Computed values

* Mn2Sn3O8 (C2/m): r2SCAN+U calculated E_g (Li-filled) 1.84 eV
* Ba3FeSbO7 (Cmcm), element: Li: r2SCAN+U calculated E_g (Li-filled) 3.05 eV
* MnTaO4 (P-1): r2SCAN+U calculated E_g (Li-filled) 3.43 eV